{"compound": "Al-terminated θ-CuAl2(001)/TiN(001) coincidence interface with S on the Al site", "system": "area per solute 0.72 nm², supercell with 1:4 surface cells, rotation angle 0°, in-plane strains in TiN of 0.3% and 0.3%", "method": "r2SCAN", "remark": "not checked against measurements; an idealized interface, with no sites tried inside the TiN", "free-surface segregation energy from a substitutional site in bulk CuAl2 (negative if bound) (solute on the TiN fracture surface) [eV]": -0.65}
{"compound": "Al-terminated θ-CuAl2(001)/O-terminated α-quartz SiO2(0001) coincidence interface with W on the Al site", "system": "area per solute 1.08 nm², supercell with 3:5 surface cells, rotation angle 15°, in-plane strains in SiO2 of 3.5% and -0.4%", "method": "r2SCAN", "remark": "not checked against measurements; an idealized interface, with no sites tried inside the SiO2; the partner has distorted; the conductor would break within itself first; the fracture surfaces are metastable; the bare oxygen-rich face may have a lower form", "free-surface segregation energy from a substitutional site in bulk CuAl2 (negative if bound) (solute on the CuAl2 fracture surface) [eV]": -0.03}